{"compound": "Cd5ZnSe3Te3", "space_group": "Cm, No. 8", "system": "neutral Se on the Te site (Se_{Te}) (next to 3 Cd and 1 Zn), 36-atom cell, from the pure elements", "method": "LAK", "remark": "doubtful: it includes the strain energy of another functional's geometry", "defect formation energy [eV]": -0.7}
{"compound": "Ni3IrSi4", "space_group": "Pm", "system": "neutral Si-on-Ni antisite (site 1 of 3), 32-atom cell, from the pure elements", "method": "GGA-PBE", "remark": "doubtful: it includes the strain energy of another functional's geometry", "defect formation energy [eV]": 2.4}
{"compound": "TaWMo3P5", "space_group": "P3m1, No. 156", "system": "neutral Mo monovacancy (V_{Mo}) (site 1 of 3), 30-atom cell, from the pure elements", "method": "r²SCAN", "remark": "doubtful: it includes the strain energy of another functional's geometry", "defect formation energy [eV]": 2.3}
{"compound": "GeCr2SiSe6", "system": "neutral Cr vacancy in a sheet, 30-atom cell, from the pure elements", "method": "r2SCAN+rVV10", "remark": "doubtful: it includes the strain energy of another functional's geometry", "defect formation energy [eV]": 4.5}
{"compound": "Rb3KH2F2", "space_group": "I4/mmm", "system": "neutral F vacancy, 32-atom cell, from the pure elements", "method": "revPBE+D3(BJ)", "remark": "doubtful: it includes the strain energy of another functional's geometry", "defect formation energy [eV]": 6.7}
{"compound": "Sn3Ge5", "space_group": "Amm2, No. 38", "system": "neutral Ge monovacancy (V_{Ge}) (site 3 of 4), 32-atom cell, Ge-rich", "method": "MACE-MPA-0 (machine-learned potential)", "defect formation energy [eV]": 0.9}
{"compound": "InC", "space_group": "Fm-3m, No. 225", "system": "neutral In interstitial (In_{i}), 32-atom cell, In-rich", "method": "GGA-PBEsol", "defect formation energy [eV]": 3.6}
{"compound": "BN", "space_group": "P-6m2, No. 187", "system": "neutral Li in an interstitial position (Li_{i}), 48-atom cell, B-rich", "method": "PET-OMat-S (machine-learned potential)", "remark": "doubtful: it includes the strain energy of another functional's geometry", "defect formation energy [eV]": 0.4}
{"compound": "TiHf3NbC5", "space_group": "Cm, No. 8", "system": "neutral Hf monovacancy (V_{Hf}) (site 3 of 3), 30-atom cell, from the pure elements", "method": "SCAN", "remark": "doubtful: it includes the strain energy of another functional's geometry", "defect formation energy [eV]": 9.3}
{"compound": "Ag6SnSb", "space_group": "Pmm2", "system": "neutral Ag vacancy (site 1 of 4), 32-atom cell, from the pure elements", "method": "AM05", "remark": "doubtful: it includes the strain energy of another functional's geometry", "defect formation energy [eV]": 0.8}
{"compound": "In2Ga3As5", "space_group": "R3m, No. 160", "system": "neutral In on the Ga site (In_{Ga}) (site 1 of 3), 30-atom cell, from the pure elements", "method": "PET-MAD-S 1.6+D3(BJ) (machine-learned potential)", "defect formation energy [eV]": 0.1}
{"compound": "WSnS2Se2", "space_group": "P3m1, No. 156", "system": "neutral Se monovacancy (V_{Se}) (next to 3 W), 24-atom cell, from the pure elements", "method": "GGA-PBE", "remark": "doubtful: it includes the strain energy of another functional's geometry", "defect formation energy [eV]": 3.5}